Simulation summary

formula & space group & system & theory & remark & [E(slab + n O) − E(slab) − (n/2) E(O$_{2}$)]/n without ZPE [eV] \\
\hline
cobalt monosilicide & P2$_{1}$3 & substrate-free layer, 0.62 nm thick, parallel to the (110) plane, 12 layers, Si on both surfaces, cut plane 0.58 Å above the next Co/Si layer, 3.7 O per nm² as an ordered adlayer on the top surface & r2SCAN & not checked against measurements; magnetic here, unlike the bulk, perhaps spuriously & -3.19 \\
WSi2 & I4/mmm & free-standing 1.14 nm thick (110) film, 5 atomic layers, with 5.6 O atoms/nm² adsorbed in an ordered layer on the top face & r2SCAN & not checked against measurements & -3.19 \\
copper dialuminide & I4/mcm & substrate-free layer, 1.12 nm thick, parallel to the (101) plane, 18 atomic layers, Al termination top and bottom, bulk-truncated d$_{12}$(Al–Cu) = 0.34 Å, ordered O adatoms (4.3 nm⁻²) on the top face only & RPBE on rescaled r2SCAN geometries & not checked against measurements; for the clean film: partly reconstructed from the ideal cut & -3.25 \\